Simulation summary

At the RPBE at r2SCAN's lattice level, a complex of oxygen on the arsenic site and an aluminum vacancy in B3 aluminum arsenide (q = -2, C3v) shows a mean bond length d_O–Al from the defect O to its 3 nearest Al atoms (64-atom host supercell, 1×1×1 k-mesh) of 1.937 Å.